Computed values

SnIn2Pd3Cu3Sb (Pm)
functional: DFT-r2SCAN
theoretical band gap: 0.00 eV

L12 PtFe3 (311), 6.6 Å film
functional: DFT-HSE06
total magnetic moment per atom: 2.48 μ_B/atom

Ti3Mo3PtAl (R3)
functional: HISS
average DOS within approximately ±0.4 eV of the Fermi level: 0.586 states/eV per atom

CoBaSe2O8 (C2/m)
functional: B3PW91
largest atomic spin magnetic moment: 2.717 Bohr magnetons
median optical excitation energy: 13.33 eV

AgLiC2 (11-20) (P-6m2), 9.4 Å film
functional: PET-OMAD-S (machine-learned potential)
γ_surf: 0.24 J m-2

Zn2CdRb2O4 (C2/m)
functional: DFT-HSE06
closest atom–atom distance: 1.944 angstrom

Y5InSe4 (I4/m)
functional: DFT-r2SCAN
volume: 25.3 Å^3/atom

ZrTa2WC4 (I-4m2)
functional: PET-MAD-S 1.6 (machine-learned potential)
volume: 11.3 Å^3/atom